Computed values

1. tetragonal HfPd$_{4}$In$_{3}$ in I4/mmm, (100) face, 9.3 Å thick: r²SCAN density of states within about 0.2 eV of the Fermi level 0.432 states/eV per atom
2. monoclinic IrSnTe$_{4}$ in C2/m, (010) face, 4.1 Å thick: GGA-PBEsol density of states within about 0.2 eV of the Fermi level 0.512 states/eV per atom
3. NbRhCoGa in F-43m, (110) surface, 8.6 Å film: HSE density of states within about 0.2 eV of the Fermi level 0.255 states/eV per atom, spin polarisation near the Fermi level 1.56 %, largest spin moment on one atom 1.769 μB
4. cubic V in Fd$\bar{3}$m, (001) face, 4.6 Å thick: vdW-DF density of states within about 0.2 eV of the Fermi level 1.468 states/eV per atom